DFT results

r²SCAN+D3(BJ) run on Nb4SSe6Te (Cm) finished: mean distance from the Nb site to its 6 nearest neighbours = 2.608 Å
DFT (r2SCAN) run on NbGeSi2O8 (Pm) finished: mean distance from the Nb site to its 6 nearest neighbours = 2.030 Å
DFT (r2SCAN) run on NbZrN2 (C2/m) finished: mean distance from the Nb site to its 6 nearest neighbours = 2.246 Å